DFT results

r2SCAN meta-GGA gives a (1 0 0)-oriented Ni2Al5 surface [No. 12] (4.4-Å-thick slab) (remark: doubtful: it includes the strain energy of another functional's geometry) a surface energy of 1.26 J/m^2.
DFT (PBEsol) predicts that the (11-20) surface of InAlCO [P3m1] (8.5 Å film) has a work function φ of 4.41 eV.